Simulation summary

Crystal  Symmetry  Method  Enthalpy of formation [eV per atom]  lab value
Ba2BiSbO6  C2/m  DFT-r2SCAN  -2.2  -
CuBr (copper(I) bromide)  P63/mmc, #194  r2SCAN+rVV10  -0.3  CuBr (sphalerite, F-43m): formation enthalpy = -104.6 kJ/mol
tetragonal barium cyanamide  -  r2SCAN+rVV10  -1.0  BaCN2 (phase not stated): formation enthalpy = -63.6 kcal/mol, or -0.689 eV/atom (298 K)
Na3Al3(PO4)4  P21/c  DFT-r2SCAN  -2.7  -
DyNi12B6  R-3m  DFT-r2SCAN  -0.4  -
CsAu4InS4  P-421c  r2SCAN+rVV10  -0.5  -
AcIrSi (actinium iridium silicide)  I41md, #109  DFT-r2SCAN  -0.9  -
CuI (copper(I) iodide)  P-43m, #215  r2SCAN+rVV10  -0.2  CuI (marshite, F-43m): formation enthalpy = -67.8 kJ/mol (298 K)